Calculated properties

a bilayer of α-In2Se3 (fourfold side up) on α-In2Se3 (fourfold side down) in AbBcA BaCcB stacking, under a vertical pressure of 8 GPa, sites lettered from the bottom, anions in capitals; optB86b-vdW (remark: not checked against measurements; rough, as the gap is nearly or fully closed; a layer's own planes slip at some shifts, so it may keep its form only by symmetry; the stacking is a saddle in r2SCAN+rVV10 once the layers' own planes may shear; sensitive to the choice of valence shells); vertical separation between the closest atomic planes of neighboring layers 2.281 Å
rhombohedral-stacked WS2 bilayer in the AbA BcB configuration, +2% in-plane biaxial strain, sites labeled bottom to top, uppercase for anions and lowercase for cations; rev-vdW-DF2 (remark: not checked against measurements; sensitive to the choice of valence shells); vertical separation between the closest atomic planes of neighboring layers 3.027 Å